First-principles data

Compound  Symmetry  Case  Theory  Remark  Volume [Å³/atom]
Ba2ScO3F  P4/nmm  -2.4% uniaxial strain along [001]  vdW-DF-C09  -  16
BaLaHf2O6  P4/mmm  -  PBEsol  -  14
HfTa2W3C6  No. 123  -  optPBE-vdW  -  11
NbVO5  Ama2  -  r2SCAN  doubtful: the cells may differ in a second way, such as a distortion that only some of them made, so their differences needn't come from the stated change  20
Rh7Co  No. 225  -  SCAN+rVV10  not the ground state  13
CsLiNiF6  P312  -  PBEsol+U  -  16
K5AuBi2  No. 166  -  r2SCAN  -  39
Mg4NbS3O2  No. 8  -  SG4  -  14